| Compound | Space group | System | Method | Result |
|---|---|---|---|---|
| cubic ordered Sn0.75Si0.25C | P-43m, #215 | P-43m order | GGA-PBE | lattice constant a 4.902 Å; crystal density 6.095 g/cm3; mean nearest-neighbour (NN) spacing 2.034 Å |
| rhombohedral MgAg4Cd2Sn | R-3m, #166 | -1.5% uniaxial strain along [0001] | GGA-PBE | lattice constant a 4.821 Å; unit cell dimension c 23.68 Å; crystal density 8.355 g/cm3; mean nearest-neighbour (NN) spacing 2.870 Å; shortest Sn–neighbor distance in the first coordination shell 2.982 Å; longest Sn bond length in the first coordination shell 2.986 Å |
| orthorhombic FeCoPtNi | Pmmm, #47 | - | GGA-PBE | lattice constant a 3.642 Å; length of lattice vector b 3.664 Å; unit cell dimension c 3.748 Å; crystal density 12.24 g/cm3; mean nearest-neighbour (NN) spacing 2.583 Å; shortest Co–neighbor distance in the first coordination shell 2.583 Å |
| rhombohedral AgLiCl2 | R-3m, #166 | - | GGA-PBEsol | lattice constant a 3.725 Å; unit cell dimension c 18.47 Å; crystal density 4.167 g/cm3; mean nearest-neighbour (NN) spacing 2.611 Å; shortest Ag–neighbor distance in the first coordination shell 2.719 Å; longest Ag bond length in the first coordination shell 2.719 Å |